Simulation summary

one Cu atom on free-standing pristine monolayer 1T-ZrS2, at the transition state for passing through / r2SCAN+rVV10 (remark: the spin state depends on the k-mesh) / Hirshfeld spin population of Cu, N↑ − N↓: 0.01 Bohr magnetons / total magnetization: 1 Bohr magnetons
one Cu atom on free-standing pristine graphene, at 6% biaxial tension, at the transition state for passing through / r2SCAN+rVV10 (remark: the spin state depends on the k-mesh) / Hirshfeld spin population of Cu, N↑ − N↓: 0.00 Bohr magnetons / total magnetization: 0 Bohr magnetons